{"formula": "Ru(C2H5)(CO)* dissociation into Ru(CO)* and C2H5* on Ru(10-11)", "xc": "RPBE//rev-vdW-DF2", "transition-state energy relative to the adsorbed reactant [eV]": 0.41}
{"formula": "hydroxylated α-Al2O3(0001), with 15.3 bridging OH per nm²", "case": "ordered monolayer of the silanetriol C12H28O3Si (O-H* + R-Si(OH)3 → O-Si(OH)2R* + H2O, R = dodecyl), 5.11 molecules per nm², 1 per cell", "xc": "BEEF-vdW on rev-vdW-DF2 geometries", "remark": "this kind of calculation missed its lab check; such changes were mostly too negative; the silanes aren't cross-linked", "change in work function after coating, taken as the vacuum-level step with band bending neglected [eV]": 1.02}
{"formula": "the reaction Ti(CH3)* → Ti* + CH3* on N/Ti-terminated TiN(100)", "xc": "rev-vdW-DF2", "r(Ti···C) of the scissile bond in the transition structure [Å]": 4.03, "ν_imag of the transition state (magnitude, slab frozen) [cm⁻¹]": 80, "net Bader charge on the adsorbate in the activated complex [e]": 0.05, "zero-point energy contribution to the forward activation barrier [eV]": 0.00}
{"formula": "gaseous Sn(dmamp)2", "case": "name: bis(1-dimethylamino-2-methyl-2-propoxo)tin", "xc": "ωB97X-D3(BJ)", "shortest center-to-ligand Sn-O distance [Å]": 2.034, "max. central atom-ligand distance d(Sn-O) [Å]": 2.051, "shortest center-to-ligand Sn-N distance [Å]": 2.426, "max. central atom-ligand distance d(Sn-N) [Å]": 2.542, "∠N–Sn–N [°]": 145, "minimum N-Sn-O angle [°]": 74}
{"formula": "the aqueous cleavage of the B-N bond of B(OH)2-NHSiH3 (a cluster model of SiBN) by H3PO4", "case": "3 further explicit waters, etchant at 1 mol/L, associative path", "xc": "ωB97M-V/SMD//B3LYP-D4", "remark": "this method missed its lab check", "Gibbs free energy of association of the separated reactants into the reactant complex at 25 °C [kJ/mol]": 24.4, "G_rel of the 1st TS (forming B–O bond, 25 °C, zero at separated reactants) [kJ/mol]": 51.9, "ΔG of the adduct intermediate with respect to the separate reactants at 25 °C [kJ/mol]": 7.0, "Gibbs free energy of TS2 (B–N bond cleavage) relative to the separated reactants at 25 °C [kJ/mol]": 27.7, "ΔGPC relative to isolated reactants (T = 25 °C) [kJ/mol]": -2.5}
{"formula": "NH2O⁻ attack on a Si(OSiH3)2F-OSiH3 cluster representing SiO2 with Si–O bond rupture in aqueous medium", "case": "with 3 extra explicit water molecules and 1 M etchant, via an associative route", "xc": "ωB97M-V/SMD//B3LYP-D4", "remark": "this method missed its lab check", "ΔE_elec of the product complex vs. separated reactants [kJ/mol]": -108.9}
{"formula": "α-quartz SiO2", "sg": "P3221", "case": "Al on Si's site next to Al on Si's site, charge -1, spin 1/2, about C1 symmetry", "xc": "r2SCAN on HSE06 geometries", "spin population summed over all Al atoms [electrons]": -0.02, "spin population summed over all O atoms [electrons]": 1.02, "spin population summed over all Si atoms [electrons]": 0.00}
{"formula": "neutral P atom interacting with a neutral Hf atom in vacuum", "case": "pair potential normalized to the Coulomb repulsion of the bare nuclei, lowest electronic state obtained", "xc": "scalar-relativistic r2SCAN", "remark": "not checked against measurements; lacks spin-orbit coupling, which matters here", "φ(r = 1.5 Å)": 0.00109, "φ(r = 1.6 Å)": 0.000593, "φ(r = 1.8 Å)": -9.6e-05, "φ(r = 2 Å)": -0.000441}
{"formula": "clean Si(111)-2×2 with adatoms", "case": "band of the umbrella of SiH3 bonded to Si (one mode per cell) at the reacting site after the step SiH4(g) → SiH3* + H* (at an adatom and the nearest rest atom (bare Si and bare Si)), slab model with a cell area of 1.5 nm²", "xc": "rev-vdW-DF2", "remark": "not checked against measurements; the product may have lower forms", "infrared intensity per cell for polarization perpendicular to the surface [km/mol]": 82}
{"formula": "wurtzite-type ZnO containing 2.08 at.% substitutional selenium on an anion basis", "case": "Zn48O47Se periodic cell, no epitaxial constraint, relaxed lattice", "xc": "PBEsol", "remark": "the same calculation in r2SCAN+rVV10 missed its lab check; the gap is narrow, which makes responses unsure", "basal-plane high-frequency permittivity ε∞,11, 3 ∥ c": 5.43, "ion-clamped dielectric constant parallel to c": 5.48}
{"formula": "O-decorated N vacancy close to the interface of Si3N4 on Si(001)", "case": "0.1 Å on the silicon side of interface no. 1", "xc": "HISS", "remark": "one site in one model; not checked against measurements", "ΔE_rxn for passivation (ref. molecular O2, EF at Si midgap, neg. = exothermic) [eV]": -5.83, "passivation reaction energy (negative if exothermic) from H2O, releasing H2 (Fermi level at mid-gap of Si) [eV]": -3.07}
{"formula": "gaseous AlMe(nBu)", "case": "name: butyl(methyl)aluminium", "xc": "CCSD(T)//ωB97X-D3(BJ)", "remark": "not checked against measurements", "IP_vert [eV]": 6.66, "vertical EA [eV]": 0.58, "electron affinity (adiabatic) [eV]": 1.06, "vertical electron detachment energy of the anion [eV]": 1.28}